Cu substituting for Sc at the coincidence interface of Al3Sc(111) with Ti(0001), one solute atom per 0.87 nm², matched at 1:4 surface cells, rotated by 0°, Ti strained by -1.6% and -1.6% by RPBE (remark: not checked against measurements; an idealized interface, with no sites tried inside the Ti) => E_seg,min (from a substitutional site in bulk Al3Sc, negative if bound) -1.03 eV
amorphous In-Ga-O with In:Ga = 1:1, In atom (with a share of the trapped electrons; neighbours O at 2.06, 2.15 and 2.15 Å; nearest metal Ga at 2.57 Å; 1.32 Å from the defect) at an O vacancy (charge 0; the missing O was bonded to 1 In and 2 Ga; nearest metals In at 1.3 Å, Ga at 1.6 Å, In at 3.5 Å, Ga at 3.5 Å and Ga at 3.5 Å) by r2SCAN meta-GGA (remark: not checked against measurements; a learned potential made the glass; includes a lasting rearrangement of the glass; with the core hole its sign may differ) => initial-state In 1s core-level binding energy shift relative to the In average in the defect-free film 0.38 eV, initial-state indium 1s core-electron binding energy minus that of the same atom without the defect 0.60 eV
SiO2 on the polar faces of GaN, Ga atom (bonded to 3 N at 1.97 to 2.00 Å and 1 Ga at 2.66 Å; 1.8 Å from the defect's centre; 3.6 Å into the GaN from the interface at the Ga face (0001) of GaN) at an N vacancy (charge -1; 3.9 Å into the GaN from the interface at the Ga face (0001) of GaN) in a stack by HSE06 ΔSCF (remark: atoms' shifts narrowly missed their lab check; one small model of the interface) => Ga 2p binding energy shift referenced to the average in the interior of defect-free GaN -0.86 eV
amorphous SiO2 with 4.1 OH per nm², etch step (*O)SiF3 + Cl2(g) → *OCl + SiClF3(g) (Cl2 breaking the last Si-O back bond; once the site has reacted with 2 HF), at the Si that starts bonded to F at 1.56, F at 1.57, F at 1.57 and O at 1.60 Å, whose 1.60 Å bond breaks, 1.45 nm² cell by RPBE//r²SCAN+rVV10 (remark: not checked against measurements; one patch of a glass that a learned potential made; one site of one small amorphous model; the surface is metastable, as it has a lower form) => adsorption energy ΔE_ads of the unreacted species (more negative = more strongly bound) 0.13 eV, energy of the separated products relative to the separated reactants 1.17 eV, ΔE_rxn (separated reactants → separated products, best site found) 1.14 eV, reaction energy from separated reactants to adsorbed products 1.70 eV, E_des of the gaseous product -0.53 eV
β-Si3N4(0001) surface with 6.0 NH2 and 6.0 NH groups per nm², N atom (in C4H12N2Si; bonded to 2 C and Si; N-C 1.38 to 1.45 Å, N-Si 1.75 Å) of the adsorbed product of the step N-SiH(NMe2)2* + H → N-SiH(NMe2)(NMeCH2)* + H2 (earlier: SiH(NMe2)3 binds at N-H and loses NMe2 as HNMe2), coverage 0.67 per nm² by HSE06 ΔSCF on r²SCAN+rVV10 geometries (remark: not checked against measurements; the product may have lower forms) => N 1s core-level shift relative to N bonded to 2 C and Si in gas-phase SiH(NMe2)3 -0.74 eV
amorphous In-Ga-Zn-O (In:Ga:Zn = 2:1:2), O atom (bonded to 2 In and 1 Zn; 1.73 Å from the defect) at interstitial H (charge -1; as a hydroxyl; nearest metals Zn at 2.5 Å, In at 2.8 Å, In at 3.0 Å, In at 3.1 Å and Zn at 3.2 Å) by HSE06 on r²SCAN geometries (remark: such values missed their lab check; a learned potential made the glass; metals trap two of the electrons, and in HSE06 such forms are almost never as stable as charge +1) => ¹⁷O quadrupolar coupling constant C_Q 3.10 MHz
GaSb (space group F-43m), in uniaxial strain normal to (100), lateral lattice held by r2SCAN meta-GGA (remark: on a k-mesh that may miss the band edges) => computed band gap at 0% tensile strain 0.38 eV, computed band gap at 1.2% tensile strain 0.26 eV, computed band gap at 3% tensile strain 0.09 eV, computed band gap at 6% tensile strain 0.00 eV, computed band gap at 9% tensile strain 0.00 eV, computed band gap at 12% tensile strain 0.00 eV
the gas-phase dissociative ionization e⁻ + SeMe(OSiMe3) → Se(OSiMe3)⁺ + CH3 + 2 e⁻ by ωB97M-V//ωB97X-D3(BJ) (remark: not checked against measurements) => thermodynamic threshold energy at 0 K 10.61 eV
gas-phase proton-transfer reaction IrCl3 + HCOOH → Ir(HCOO)Cl2 + HCl by transition-state theory with Eckart tunneling on CCSD(T)//ωB97X-D3(BJ) (remark: the same calculation in ωB97M-V missed its lab check on rates; overstated, as the saddle lies below the reactants; strong spin-orbit coupling is left out; its basis overbinds saddles with such heavy atoms, so the barrier is probably too low) => log10 rate constant (cm3 molecule-1 s-1, 100 °C, high-P limit) -15.4, log10 rate constant (cm3 molecule-1 s-1, 200 °C, high-P limit) -15.2, log10 rate constant (cm3 molecule-1 s-1, 300 °C, high-P limit) -15.0, log10 rate constant (cm3 molecule-1 s-1, 400 °C, high-P limit) -14.9
BN (space group F-43m), Si–vacancy complex (SiB–VB), charge 0, spin 1, about Cs symmetry, nucleus: B with 4 N at 1.52 to 1.58 Å, 1.52 Å from the atom with the most spin by r²SCAN on HSE06 geometries (remark: in a test radical the isotropic part was over 25% off the all-electron value) => a_iso(¹¹B) -11.6 MHz, dipolar hyperfine coupling T of ¹¹B (A∥ = a_iso + 2T) 1.35 MHz
Ga_Si near the Si3N4/GaN polar-face interfaces, 1.7 Å into the amorphous Si3N4 from interface 1, the Ga face, (0001), of GaN against Si3N4, at a site bonded to 4 N by HISS (remark: one site in one model; the glass itself may hold the carrier; involves a charge at which the stack's own anions bond to each other; the same calculation in HSE06 missed its lab check) => Fermi level position above the GaN VBM where the stable charge state changes between +1 and 0 0.63 eV
gaseous PMe2(NEtMe), name: (ethylmethylamino)dimethylphosphine by ωB97X-D3(BJ) => zero-point energy EZP 5.117 eV
m-HfO2(001) on a-SiO2, Hf atom (bonded to 4 O at 1.95 to 2.24 Å and 1 Hf at 3.16 Å; 1.7 Å from the defect's centre; 1.0 Å into the monoclinic HfO2 from the interface) at an O vacancy (charge -1; spin moment 1 μB; 0.8 Å into the monoclinic HfO2 from the interface) in a stack by PBEsol ΔSCF on HSE06 geometries (remark: atoms' shifts narrowly missed their lab check; one small model of the interface; includes a move of the unpaired electrons, which photoemission may not show; the frozen core made Hf's shifts 21% too large in test molecules) => Hf 4f core-level shift due to final-state effects, taking as reference the mean line inside the defect-free monoclinic HfO2 layer -0.51 eV
bare Rh(111), Cl atom (bonded to Mo, and to Rh of the surface; one of 2 alike) of intact adsorbed MoCl5, coverage 1.01 per nm² by PBEsol ΔSCF on r²SCAN+rVV10 geometries (remark: not checked against measurements; includes a rearrangement of the slab) => Cl 2p3/2 binding energy shift relative to Cl bonded to H in gas-phase HCl (work function of the adsorbate-free surface added) -3.61 eV
MgZn7Se8 (space group F-43m), Rh on Mg's site, an ordered alloy, with the pure elements as reservoirs by HSE06 hybrid DFT (remark: a hybrid suits this metal reservoir poorly; not checked against measurements) => energy of defect formation with the Fermi level at the gap centre 2.94 eV, q minimizing the formation energy E_f(q) at EF = Eg/2 above the VBM 0.00 e, ΔEf(q = +1) with the Fermi energy at the VBM 2.57 eV, ΔEf(q = 0) with the Fermi energy at the VBM 2.94 eV, ΔEf(q = -1) with the Fermi energy at the VBM 5.05 eV
Si-I, Al–Se complex (AlSi–SeSi), charge 0, spin 1/2, about C3v symmetry, nucleus: Si with 4 Si at 2.36 Å, 3.86 Å from the atom with the most spin, mean of 3 alike by PBEsol on HSE06 geometries (remark: probably depends on the cell's size) => Voronoi spin population of the atom 0.009 electrons
Mg_6 on clean ZrN(100), lowest form found, unreacted with the surface by RPBE (remark: the same calculation in r2SCAN+rVV10 missed its lab check; a larger cell may hold a lower, longer shape) => energy gain per atom on clustering of isolated adatoms (positive if clustering is favorable) 0.53 eV, formation energy per atom with respect to bulk metal 0.20 eV, binding energy per atom relative to free atoms (positive = bound) 1.14 eV, dissociation energy into adsorbed 4-atom and 2-atom clusters 1.12 eV, dissociation energy into adsorbed 3-atom and 3-atom clusters 1.48 eV
one Na atom on free-standing pristine monolayer 1H-WSe2, at 6% biaxial tension by r²SCAN+rVV10 (remark: this method missed its lab check) => −ΔE_ads at the most stable site, relative to the free atom 1.70 eV, energy of the transition state for crossing the sheet, with the free atom as zero 1.26 eV, energy change on moving one Na atom from the bulk to its most stable site -0.57 eV, energy of the penetration transition state referenced to bulk Na 2.39 eV
bond scission of adsorbed SiF3 that gives SiF2* and F* on platinum (111) by r²SCAN+rVV10//rev-vdW-DF2 (remark: the same calculation in rev-vdW-DF2 missed its lab check) => reaction barrier measured from the adsorbed reactant 1.76 eV
Ga2O3 with an amorphous structure, Ga atom (bonded to 4 O; to 5 O without the defect; 2.06 Å from the defect) at an O vacancy (charge 0; the missing O was bonded to 4 Ga; nearest metals Ga at 2.0 Å, Ga at 2.1 Å, Ga at 2.3 Å, Ga at 2.3 Å and Ga at 3.1 Å) by HSE06 on r²SCAN geometries (remark: such values missed their lab check; a learned potential made the glass; the sign means little, as η is near 1) => C_Q(⁷¹Ga) -21.3 MHz
F-43m SiGe containing 7.3×10²⁰ cm⁻³ of Cd_Ge defects (3.12% of Ge sites), ordered alloy, periodic array of neutral dopants, at the undoped r2SCAN lattice, no spin-orbit coupling by HSE06 on r²SCAN geometries (remark: not checked against measurements) => computed energy gap of the pure host crystal 1.091 eV
amorphous In-Ga-Zn-O (In:Ga:Zn = 2:1:3), Zn atom (bonded to 4 O; 2.40 Å from the defect) at an O vacancy (charge +2; the missing O was bonded to 2 Ga and 2 Zn; nearest metals Ga at 1.9 Å, Zn at 2.4 Å, Ga at 2.4 Å, Zn at 2.5 Å and Zn at 3.6 Å) by r2SCAN meta-GGA (remark: not checked against measurements; a learned potential made the glass; includes a lasting rearrangement of the glass; without the cell's charged background, about 0.2 eV higher per unit of positive charge; with the core hole its sign may differ) => initial-state Zn 1s core-level binding energy shift relative to the Zn average in the defect-free film -0.21 eV, initial-state zinc 1s core-electron binding energy minus that of the same atom without the defect 0.44 eV
Pd2Si (space group P-62m), interstitial B, another low site, B next to 6 Pd and 2 Si, host Si displaced off the lattice sites, 1.06 Å from the nearest ideal Si site by PBEsol on rescaled r²SCAN geometries (remark: not checked against measurements) => ΔE without ZPE vs. the lowest-energy r2SCAN site (B next to 2 Si and 3 Pd) 0.07 eV
NaCl-type MgO supercell (16 f.u.) with 1 B substituting for Mg and 1 N substituting for O, lowest arrangement found, stress-free, space group Cm, pseudocubic axes a ≤ b ≤ c by DFT (PBEsol) (remark: the same calculation in r2SCAN+rVV10 missed its lab check) => soft TO mode frequency for E ∥ a 398 cm-1, frequency of the soft mode polarized along b 402 cm-1, soft-mode frequency along the c axis 402 cm-1, ratio of the soft-mode dielectric strength to the ionic permittivity along a 0.21, ratio of the soft-mode dielectric strength to the ionic permittivity along b 0.09, Δε_soft/ε_ion along c 0.09
NbAl3 (space group I4/mmm), Ni migration by the vacancy mechanism, on Al's site, paired with a vacancy of Al, rich limits set by the pure elements or spontaneous vacancies, ignoring other compounds by r2SCAN meta-GGA (remark: this method missed its lab check; diffusion in real samples may be far faster) => Q with thermal equilibrium vacancies (Nb-rich limit) 3.74 eV, Q with thermal equilibrium vacancies (Al-rich limit) 4.38 eV
reaction Al(C2H5)3* → Al(C2H5)2* + C2H5* on Al-terminated RuAl(100) precovered with 1.9 chd per nm², 1.61 nm² cell, chd: 1,3-cyclohexadiene by rev-vdW-DF2 (remark: this method missed its lab check on clean surfaces' barriers; the barrier may be too high, as the path starts above the reactants' lowest state; the clean surface's cell may differ in width) => change in transition-state energy from the clean surface, with both energies relative to the gas 0.20 eV
free-standing rutile (P42/mnm) TiO2(110) slab with 6 cation layers, 2×1 cell, bare, doped with 1 Zr for Ti per 38 Å² cell, dopants in the middle layers by r²SCAN on r²SCAN+rVV10 geometries (remark: not checked against measurements) => solution energy (taking up monoclinic ZrO2 and giving off rutile TiO2) 0.690 eV per Zr, vacuum-level step change abs(ΔE_vac(doped) − ΔE_vac(undoped)) 0.22 eV
m-HfO2, La–H complex (La_Hf–H_i), in its lowest form at each charge by DD-r²SCAN (remark: the supercell may bias an open shell's anisotropy; not checked against measurements) => P_min (q = +1, EF at VBM), lowest principal value of the elastic dipole tensor Pij (P > 0 for expansion) 10.9 eV, middle of the three eigenvalues of the elastic dipole P, charge state q = +1, Fermi level pinned at the VBM, P > 0 for expansion 19.5 eV, highest principal component of the elastic dipole tensor, P_max (charge state +1, Fermi level at the valence band maximum, positive for expansion of the host) 30.2 eV
clean rutile TiO2(110), C atom (in C5HF6O2; bonded to 3 F and C; one of 2 alike) of reacted hexafluoroacetylacetone (enol) (split into C5HF6O2 (on Ti) and H (on O)), coverage 0.87 per nm² by r²SCAN on r²SCAN+rVV10 geometries (remark: other products may be lower) => atoms-in-molecules (AIM) charge on C in the ground state 1.88 e, final-state Bader charge of C, including the core-hole charge 0.91 e, screening electrons gained by the adsorbate with the core hole (Bader count, which overstates charge transfer) 0.15
amorphous In-Zn oxide (In:Zn = 2:1), Zn atom (bonded to 3 O at 1.87 to 1.97 Å), defect-free, quenched sample 6 by r²SCAN with semicore states (remark: such values missed their lab check; a learned potential made the glass) => ⁶⁷Zn quadrupolar coupling constant C_Q 51.1 MHz
cubic Y2O3 (space group Ia-3), N on O's site next to Si on Y's site, charge +3, spin 1/2, on the Y site with 6 O at a mean 2.28 Å, about C1 symmetry, nucleus: O with 1 Si at 1.66 Å and 3 Y at 2.35 to 2.59 Å, 2.61 Å from the atom with the most spin by HSE06 hybrid DFT => oxygen-17 hyperfine interaction tensor eigenvalue closest to zero -1.17 MHz, ¹⁷O HFC principal value Aii (second largest in magnitude) -1.47 MHz, largest-magnitude principal value of the ¹⁷O hyperfine tensor -11.1 MHz, core contribution to the ¹⁷O Fermi contact term 2.42 MHz
perovskite CaTiO3 with 1 Ba for Ca and 1 Hf for Ti in 8 formula units, one quasi-random cell, stress-free, space group P1 by r²SCAN+rVV10 (remark: not checked against measurements) => average Ca bond length 2.474 angstrom, shortest Ca bond length 2.285 angstrom, ECoN(Ca) 7.4, largest calcium shift from the ideal position 0.52 angstrom, average Ba bond length 2.788 angstrom, shortest Ba bond length 2.612 angstrom